Simulation summary

At the r²SCAN+rVV10 level, the (111) surface of LiRuGa2 [Fm-3m] shows a surface energy of 1.1 J/m².
At the r²SCAN+rVV10 level, a (001)-oriented PbS2 surface [No. 140] shows a surface energy of 0.5 J/m².
According to r²SCAN, a (10-10)-oriented Pd2TiAl surface [No. 194] has a surface energy of 1.8 J/m².
According to GGA-PBE, a (001)-oriented alpha-ThSi2 surface has a surface energy of 1.0 J/m².
At the r²SCAN+rVV10 level, a (010)-oriented CdW2S7 surface [No. 5] (remark: may be polar) shows a surface energy of 0.3 J/m².
At the r²SCAN+rVV10 level, a (310)-oriented La4Sn surface [No. 87] shows a surface energy of 0.9 J/m².
At the GGA-PBE level, a (103)-oriented NbSiS surface [No. 71] shows a surface energy of 1.1 J/m².
At the r²SCAN+rVV10 level, the (0001) surface of LaPdAs [P63/mmc] shows a surface energy of 1.5 J/m².
At the r²SCAN+rVV10 level, a (10-2)-oriented YP2 surface [No. 14] shows a surface energy of 1.0 J/m².
According to r²SCAN+rVV10, the (100) surface of AgNbOF4 [C2] has a surface energy of 0.3 J/m².
According to r²SCAN, a (111)-oriented LiMgPd surface [No. 65] has a surface energy of 0.9 J/m².
At the r²SCAN level, a (110)-oriented Sc4Ru7Ge6 surface [No. 229] shows a surface energy of 1.7 J/m².